Relaxed structures from a DFT study of the gas-phase protolysis Ru(C2H5)Cp(CO)2 + CH3CH2OH → Ru(CH3CH2O)(C2H5)(CO)2 + CpH

They can include metastable forms and fragments. Learned potentials proposed many of the starting structures.

A free molecule (6 C, 10 H, 3 O and 1 Ru atoms, singlet), relaxed in ωB97X-D3(BJ):
20
pbc="F F F"
Ru -0.589 1.315 0.246
C -1.254 -0.608 -0.051
H -0.47 -1.098 -0.653
H -2.197 -0.675 -0.612
C -1.383 -1.268 1.318
H -2.203 -0.829 1.909
H -1.595 -2.347 1.215
H -0.455 -1.173 1.905
C 2.5 -0.117 -1.108
H 2.968 0.856 -1.327
H 1.622 -0.23 -1.764
H 3.22 -0.914 -1.353
C 2.084 -0.187 0.354
H 2.971 -0.094 1.008
H 1.627 -1.173 0.572
O 1.186 0.843 0.679
C -1.024 1.768 -1.455
O -1.275 1.997 -2.553
C -2.331 1.832 0.68
O -3.402 2.104 0.991

The products' complex (11 C, 16 H, 3 O and 1 Ru atoms, singlet), relaxed in ωB97X-D3(BJ):
31
pbc="F F F"
Ru 0.183 0.557 -0.369
C -0.376 -0.789 -1.864
H -0.261 -0.372 -2.877
H -1.448 -1.01 -1.745
C 0.461 -2.055 -1.727
H 1.534 -1.853 -1.878
H 0.159 -2.805 -2.479
H 0.358 -2.513 -0.731
C -2.944 -0.505 0.36
H -3.415 -1.295 -0.228
C -3.473 0.7 0.649
H -4.445 1.074 0.323
C -2.513 1.49 1.497
H -2.929 1.651 2.509
C -1.315 0.579 1.6
H -0.466 0.742 2.265
C -1.599 -0.602 0.964
H -0.991 -1.506 1.02
C 1.527 1.088 -1.518
O 2.33 1.402 -2.272
C -0.997 1.739 -1.211
O -1.715 2.485 -1.71
C 3.545 0.501 1.232
H 3.372 1.359 0.562
H 4.615 0.238 1.182
H 3.313 0.822 2.26
C 2.667 -0.681 0.838
H 2.889 -1.536 1.507
H 2.93 -1.014 -0.187
O 1.299 -0.383 0.936
H -2.293 2.492 1.094
